Crystal	Symmetry	Case	Theory	Remark	Result
monoclinic Mg3Zn8Ga	Cm	neutral Mg vacancy (next to 1 Ga, 3 Mg and 12 Zn), periodic cell with 36 atoms	HSE06	-	electronic DOS in a window of about ±0.4 eV centered on the Fermi energy 0.261 states/eV per atom
monoclinic La6CO5	C2/m	neutral H interstitial, periodic cell with 36 atoms	r2SCAN	-	electronic DOS in a window of about ±0.4 eV centered on the Fermi energy 0.345 states/eV per atom
cubic MgYCu4	F-43m	neutral antisite Cu on the Y sublattice, periodic cell with 24 atoms	r2SCAN+SOC	-	electronic DOS in a window of about ±0.4 eV centered on the Fermi energy 0.454 states/eV per atom
monoclinic MgRh3B	C2	-	r2SCAN	-	electronic DOS in a window of about ±0.4 eV centered on the Fermi energy 0.626 states/eV per atom
monoclinic Pd3Ni3Ag2Sn4	P2/m	neutral Ag vacancy (site 2 of 2), periodic cell with 24 atoms	r2SCAN	-	electronic DOS in a window of about ±0.4 eV centered on the Fermi energy 0.398 states/eV per atom
Zr3Ti3GaSb2	P-62m	neutral Ti-on-Sb antisite, 27-atom cell	HSE06	-	electronic DOS in a window of about ±0.4 eV centered on the Fermi energy 0.472 states/eV per atom
IrPtNi2Al4	C2/m	-	HSE06	-	electronic DOS in a window of about ±0.4 eV centered on the Fermi energy 0.306 states/eV per atom
monoclinic Sr3Au2Sn2	C2/m	-	PBEsol	-	electronic DOS in a window of about ±0.4 eV centered on the Fermi energy 0.501 states/eV per atom
tetragonal MgCo2P2	I4/mmm	Sr-for-Mg substitution, substitution level 1/5	HSEsol	-	electronic DOS in a window of about ±0.4 eV centered on the Fermi energy 0.274 states/eV per atom; spin polarisation of the electronic states near the Fermi level 17.94 %; cell spin magnetic moment 6.79 μB; largest local spin magnetic moment μ_spin 0.823 μB
cubic MnCoSb	Fm-3m	-	HSE12s	-	electronic DOS in a window of about ±0.4 eV centered on the Fermi energy 0.383 states/eV per atom; spin polarisation of the electronic states near the Fermi level -33.14 %; largest local spin magnetic moment μ_spin 4.652 μB
delta-Pd2Al3	P-3m1	In-for-Pd substitution, substitution level 1/18	HSE06	-	electronic DOS in a window of about ±0.4 eV centered on the Fermi energy 0.184 states/eV per atom
orthorhombic Nb4AlC2	Cmcm	-	r2SCAN	-	electronic DOS in a window of about ±0.4 eV centered on the Fermi energy 0.404 states/eV per atom
tetragonal BaPdSi3	I4mm	Sb-for-Si substitution (5-fold site), substitution level 1/15	r2SCAN+SOC	-	electronic DOS in a window of about ±0.4 eV centered on the Fermi energy 0.320 states/eV per atom
Ba2Zn4In3Sn	P-4m2	-	HSE12	-	electronic DOS in a window of about ±0.4 eV centered on the Fermi energy 0.329 states/eV per atom
hexagonal CaRh3GaGe	P-6m2	Li-for-Ga substitution, substitution level 1/6	r2SCAN+rVV10	-	electronic DOS in a window of about ±0.4 eV centered on the Fermi energy 0.472 states/eV per atom
cubic Ba2LuIrO6	Fm-3m	Pb-for-Ir substitution, substitution level 1/4	PBEsol	-	electronic DOS in a window of about ±0.4 eV centered on the Fermi energy 0.297 states/eV per atom; spin polarisation of the electronic states near the Fermi level -51.74 %; cell spin magnetic moment 6.998 μB; largest local spin magnetic moment μ_spin 1.016 μB
orthorhombic ordered Ga0.75Al0.25Sb	I222	In-for-Ga substitution (site 2 of 2), substitution level 1/9	AM05	-	electronic DOS in a window of about ±0.4 eV centered on the Fermi energy 0.386 states/eV per atom
Ti2VCN2	I4mm	B substituting for C, 1 in 5	PBEsol	-	electronic DOS in a window of about ±0.4 eV centered on the Fermi energy 0.465 states/eV per atom
trigonal CrWOs6	P-3m1	-	SG4	-	electronic DOS in a window of about ±0.4 eV centered on the Fermi energy 0.789 states/eV per atom
tetragonal Ti4MoNi	P4/mmm	-	r2SCAN+rVV10	-	electronic DOS in a window of about ±0.4 eV centered on the Fermi energy 1.320 states/eV per atom
tetragonal Ca2Co4Ge3P	P4mm	Ni-for-Co substitution (next to 2 Ge and 2 P), 12.5% Ni doping	r2SCAN	-	electronic DOS in a window of about ±0.4 eV centered on the Fermi energy 0.463 states/eV per atom; spin polarisation of the electronic states near the Fermi level 7.56 %; cell spin magnetic moment 2.362 μB; largest local spin magnetic moment μ_spin 0.896 μB
rhombohedral Sc8P3Te3S	R-3m	neutral Sc vacancy (5-fold site), periodic cell with 30 atoms	HSE06	-	electronic DOS in a window of about ±0.4 eV centered on the Fermi energy 0.405 states/eV per atom
monoclinic Rh5NiIn6	P2/m	-	HSE06	-	electronic DOS in a window of about ±0.4 eV centered on the Fermi energy 0.296 states/eV per atom
TaMo4	I4/mmm	neutral Mo-on-Ta antisite, 25-atom cell	SOGGA	-	electronic DOS in a window of about ±0.4 eV centered on the Fermi energy 0.531 states/eV per atom
hexagonal BaSrPt8B2	P6/mmm	neutral Ba self-interstitial, periodic cell with 36 atoms	PBEsol	doubtful: a label or description may not fit the structure that was computed	electronic DOS in a window of about ±0.4 eV centered on the Fermi energy 0.461 states/eV per atom
trigonal Fe3Co2PtNi6	P3m1	-	PBEsol	-	electronic DOS in a window of about ±0.4 eV centered on the Fermi energy 1.225 states/eV per atom; spin polarisation of the electronic states near the Fermi level -52.87 %; Hill shear modulus 69.46 GPa; modulus of elasticity (Hill average) 188.8 GPa; elastic stiffness coefficient c11 387.9 GPa; elastic stiffness coefficient c12 166.2 GPa
tetragonal La2Cu2O5	P4_2/m	Zr-for-La substitution, substitution level 1/8	HSE06	doubtful: the cells may differ in a second way, such as a distortion that only some of them made, so their differences needn't come from the stated change	electronic DOS in a window of about ±0.4 eV centered on the Fermi energy 0.177 states/eV per atom
Nb6IrSn	Pm-3	As substituting for Sn, 1 in 4	r2SCAN	-	electronic DOS in a window of about ±0.4 eV centered on the Fermi energy 0.980 states/eV per atom
monoclinic Zr3MoRu2Si3	Cm	neutral Si vacancy (next to 1 Mo, 2 Ru and 6 Zr), periodic cell with 27 atoms	vdW-DF	-	electronic DOS in a window of about ±0.4 eV centered on the Fermi energy 0.565 states/eV per atom
Sr2Cu4AsSb3	P-4m2	-	r2SCAN+SOC	-	electronic DOS in a window of about ±0.4 eV centered on the Fermi energy 0.293 states/eV per atom
tetragonal MgSc2Sn	P4/mmm	-	LDA	-	electronic DOS in a window of about ±0.4 eV centered on the Fermi energy 0.954 states/eV per atom
FeSi-type PtAl	-	Mn-for-Pt substitution, 3.12% Mn doping	AM05	-	electronic DOS in a window of about ±0.4 eV centered on the Fermi energy 0.217 states/eV per atom; spin polarisation of the electronic states near the Fermi level -21.18 %; largest local spin magnetic moment μ_spin 3.237 μB